{"compound": "Cd₆ZnS₇", "space_group": "R3m", "method": "DFT-PBEsol", "θD from the mean sound velocity [K]": 230.3}
{"compound": "MgNi₂Cu₃", "space_group": "P6/mmm", "method": "DFT-HSE06", "lowest optical phonon frequency at Γ (imaginary shown as negative) [cm-1]": -39.58}
{"compound": "ordered TiPtSn₀.₅Si₀.₅", "space_group": "R3m", "method": "DFT-r2SCAN", "volume [Å³ per atom]": 18}
{"compound": "Na2HgSiTe4", "space_group": "I-42m", "method": "DFT (LDA)", "remark": "doubtful: the gap is so narrow that the bands may be inverted", "directionally averaged hole effective mass (harmonic mean) [m0]": 0.778}
{"compound": "Mg₂VO₄", "space_group": "C2/m", "method": "HISS", "volume [Å³ per atom]": 11}
{"compound": "SrLiSb", "space_group": "P-6m2", "method": "r2SCAN+SOC", "calculated energy gap [eV]": 0.5}
{"compound": "Cu₂CdSiSTeSe₂", "space_group": "Cm", "method": "PET-OMat-S (machine-learned potential)", "B0 [GPa]": 58}
{"compound": "SrRh₃Zn₂", "space_group": "P6/mmm", "method": "DFT-HSE06", "electronic DOS in a window of about ±0.2 eV centered on the Fermi energy [states/eV per atom]": 0.458}